First-principles data

Formula; Functional; Remark; Shortest bond from adsorbate Pt to surface Pt [Å]; Shortest bond from adsorbate C to surface Pt [Å]; Longest C-C bond length within the adsorbate [Å]; Longest Pt-C bond length within the adsorbate [Å]
Pt(cyclo[C(CH2)CHCHCHCH])(CH3)3 adsorbed on Pt(111); rev-vdW-DF2; an adsorbate's ring lies on the surface, and has nearly left its metal; 2.66; 2.07; 1.50; 2.23